Computed values

* [Ru(C<sub>10</sub>H<sub>12</sub>N<sub>2</sub>O<sub>8</sub>)(H<sub>2</sub>O)]²⁻ in aqueous solution, octahedral, singlet, ligand bound by 2 amine N and 3 carboxyl O; ligand, in any protonation state: ethylenediaminetetraacetate: B3LYP-D4/C-PCM with 12 explicit outer waters ⟨r(Ru–N_amine)⟩ 2.109 Å, average Ru–O bond distance for coordinated carboxy groups 2.110 Å, Ru–water bond distance (avg.) 2.181 Å, count of donated hydrogen bonds to outer-sphere water 1, number of HOH···solute hydrogen bonds from the outer waters 10